Simulation summary

trigonal Al₆PAs₂Sb₃ (space group P3m1, No. 156), +2.25% equibiaxial strain in (0001)
functional: PBEsol
remark: without LO-TO splitting
highest-frequency Γ mode without LO–TO splitting: 415 cm⁻¹

FePt2Ni9 (space group P4/mmm), +2% uniaxial strain along [001]
functional: PBEsol
mean density of states in a window of roughly ±0.4 eV centred on E_F: 1.285 states/eV per atom
spin polarisation of the electronic states near the Fermi level: -57.41 %
largest local spin magnetic moment μ_spin: 2.933 μB

MgZnO2 (space group P3m1)
functional: PBEsol
remark: without LO-TO splitting
highest-frequency Γ mode without LO–TO splitting: 536 cm⁻¹

η2-AlCu, +2.4% (100) biaxial strain, out-of-plane dimension fixed
functional: AM05
mean density of states in a window of roughly ±0.2 eV centred on E_F: 0.224 states/eV per atom

YScAlN3 (space group Imm2), +2.4% uniaxial strain along [001]
functional: PET-OMAD-S (machine-learned potential)
E_strained − E_unstrained: 7.233 meV per atom
uniaxial stress σ (positive in tension): 8.178 GPa

orthorhombic CdZn₃S₂Te₂ (space group Cmm2, No. 35), ε_[001] = +0.5%, uniaxial
functional: r²SCAN
average electron effective mass: 0.15 m_e

hexagonal HfWN₂ (space group P-6m2, No. 187), shear strain of +1.12% between the [0001] and [11-20] directions
functional: PET-OMat-S (machine-learned potential)
E_strained − E_unstrained: 0.579 meV per atom
shearing stress (τ): 1.627 GPa

cubic SrEuTi₂O₆ (space group Fm-3m, No. 225)
functional: PBEsol
unit cell dimension a: 7.774 Å
density ρ: 6.098 g/cm³
⟨d_NN⟩: 2.104 Å
min. O–1NN distance: 1.943 Å
distance from O to its farthest first-shell neighbor: 1.943 Å